Simulation summary

| crystal | system | theory | remark | barrier height ΔE‡ referenced to the adsorbed reactant state [eV] | energy of the activated complex with the isolated reactants taken as zero [eV] | reverse barrier from the adsorbed products [eV] | overall barrier for reaction and desorption, taken as the largest uphill energy difference from any earlier to any later state [eV] |
|---|---|---|---|---|---|---|---|
| non-crystalline SiO2 bearing 4.1 surface OH groups per nm² | reaction (O)2Ta(NMe2)3* + H2O → (O)2Ta(NMe2)2(OH)* + HNMe2 (co-reactant's ligand exchange; following O-H* + Ta(NMe2)5 → O-Ta(NMe2)4* + HNMe2 and then O-H* + O-Ta(NMe2)4* → (O)2Ta(NMe2)3* + HNMe2; the grafted Ta is bonded to two O of the surface), 1.45 nm² cell | HSE06-D3(BJ)//r2SCAN+rVV10 with a ωB97M-V cluster correction | r2SCAN+rVV10 missed its lab check on barriers; a higher saddle may lie on the way; one patch of a glass that a learned potential made | 0.58 | -0.15 | 1.27 | 1.09 |